{"formula": "Sr3SbCl3", "sg": "Pm-3m", "xc": "DFT-r2SCAN", "r2SCAN Eg w/o SOC [eV]": 1.98}
{"formula": "La6Ge2RuS14", "sg": "P3", "xc": "DFT-r2SCAN", "r2SCAN Eg w/o SOC [eV]": 1.49}
{"formula": "NaLiHfCl6", "sg": "P-31c", "xc": "DFT-r2SCAN", "r2SCAN Eg w/o SOC [eV]": 4.61}
{"formula": "C16H14ClNO", "sg": "P21", "xc": "DFT-r2SCAN", "r2SCAN Eg w/o SOC [eV]": 4.11}